InGaZnO4 in the amorphous state, O atom (bonded to 1 In, 1 Ga and 1 Zn; 3.99 Å from the defect) at interstitial H (charge +1; as a hydroxyl; nearest metals Zn at 2.3 Å, Zn at 2.5 Å, In at 2.5 Å, In at 2.6 Å and In at 2.8 Å) by HSE06 on r2SCAN geometries (remark: such values missed their lab check; a learned potential made the glass) -> C_Q(¹⁷O) 4.65 MHz